Calculated properties

TiNbCl6 (Fm-3m, no. 225); SCAN; density of electronic states g(E) within roughly 0.2 eV on either side of the Fermi level: 0.621 states/eV per atom
hcp lanthanum metal, under biaxial strain of +0.8% in the (0001) plane; DFT (PBEsol); density of electronic states g(E) within roughly 0.2 eV on either side of the Fermi level: 1.838 states/eV per atom; avg. Fermi velocity vF: 3.718 10⁵ m/s; total energy per atom referenced to zero strain: 0.536 meV/atom; half-trace of the in-plane stress tensor (compression negative): 0.345 GPa
Ni (nickel) (Fm-3m, no. 225); DFT (LDA); density of electronic states g(E) within roughly 0.2 eV on either side of the Fermi level: 1.616 states/eV per atom; avg. Fermi velocity vF: 2.949 10⁵ m/s; spin polarisation in the vicinity of the Fermi level: -79.25 %; largest atomic spin magnetic moment: 0.619 μB; vs lab value: ordered moment = 0.6 μB (fcc, for Ni, 0 K, neutron diffraction)
Ti3SSe5 (P3m1, no. 156); DFT (PBEsol); density of electronic states g(E) within roughly 0.2 eV on either side of the Fermi level: 0.302 states/eV per atom
LiNbSe3 (R-3c, no. 167); DFT (r2SCAN) (remark: doubtful); density of electronic states g(E) within roughly 0.2 eV on either side of the Fermi level: 0.126 states/eV per atom
GeGa2Te4 (R-3m, no. 166), +3% uniaxial strain parallel to [0001]; DFT (PBE); density of electronic states g(E) within roughly 0.2 eV on either side of the Fermi level: 0.367 states/eV per atom
1T-chromium disulfide, -1.2% uniaxial strain parallel to [1-100]; rev-vdW-DF2; density of electronic states g(E) within roughly 0.2 eV on either side of the Fermi level: 0.667 states/eV per atom; avg. Fermi velocity vF: 2.643 10⁵ m/s; spin polarisation in the vicinity of the Fermi level: 85.90 %; largest atomic spin magnetic moment: 2.286 μB; total energy per atom referenced to zero strain: 0.962 meV/atom; axial stress under uniaxial loading (tensile positive): -1.403 GPa
MnTe (manganese monotelluride) (P63/mmc, no. 194); WC (remark: doubtful); density of electronic states g(E) within roughly 0.2 eV on either side of the Fermi level: 0.384 states/eV per atom